We ran DFT-r2SCAN on B2 RhAl and found that its ρ$_{calc}$ is 8.17 g/cm3, its E$_{coh}$ is 5.68 eV atom⁻¹ and its Fermi-level density of states is 0.217 per eV per atom. Measurements on it find a density of 8.1 g/cm³ (X-ray).

When Cs$_{2}$LiLuI$_{6}$ (space group Fm$\bar{3}$m) is calculated with DFT-HSE06, the calculated smallest direct gap is 4.32 eV.

We ran r2SCAN+rVV10 on Na2NiO2 (space group I4/mmm) and found that its ρ$_{calc}$ is 3.33 g/cm3, its formation energy with respect to competing phases is 62 meV per atom and its E$_{coh}$ is 3.92 eV atom⁻¹.

We ran DFT-r2SCAN on NiSi$_{3}$P$_{4}$ (space group I$\bar{4}$2m) and found that its shear modulus of elasticity is 70 GPa and its elastic modulus is 176 GPa.

We ran DFT-r2SCAN on Li2IrP (space group P63/mmc) and found that its ρ$_{calc}$ is 6.98 g/cm3, its E$_{coh}$ is 4.01 eV atom⁻¹ and its Fermi-level density of states is 0.36 per eV per atom.

When LaMnGe (space group P4/nmm) is calculated with DFT-r2SCAN, the ρ$_{calc}$ is 6.45 g/cm3 and the E$_{coh}$ is 4.36 eV atom⁻¹.

We ran DFT-r2SCAN on Ba$_{2}$CaF$_{6}$ (space group P$\bar{6}$2m) and found that its ρ$_{calc}$ is 5.07 g/cm3, its formation energy with respect to competing phases is 60 meV per atom and its E$_{coh}$ is 5.41 eV atom⁻¹.

We ran r2SCAN+rVV10 on Bi$_{2}$ScGaO$_{6}$ (space group Pm) and found that its ρ$_{calc}$ is 7.61 g/cm3, its formation energy with respect to competing phases is 43 meV per atom and its E$_{coh}$ is 5.06 eV atom⁻¹.

When CuFeF$_{6}$ (space group P2$_{1}$/c) is calculated with r2SCAN+U, the atomic volume is 11.4 Å³ per atom.

When RhNbO$_{4}$ (space group P$\bar{4}$2$_{1}$m) is calculated with DFT-r2SCAN, the magnetic moment is 0.00 μB per atom.

We ran DFT-r2SCAN on LiOsO3 (space group P6322) and found that its ρ$_{calc}$ is 8.90 g/cm3, its formation energy with respect to competing phases is 21 meV per atom, its E$_{coh}$ is 5.14 eV atom⁻¹ and its Fermi-level density of states is 0.04 per eV per atom.

When AcBiTe (space group I4/mmm) is calculated with DFT-r2SCAN, the reaction energy for loss of tellurium as a solid is 1.68 eV atom⁻¹.